Simulation summary

With PBE, we obtain for In2S3 (Cc) an average distance from the In site to its 4 nearest neighbors of 2.509 Å.
Calculations on ScInO3 (C2/m) with PBE yield an average distance from the In site to its 4 nearest neighbors of 2.133 Å.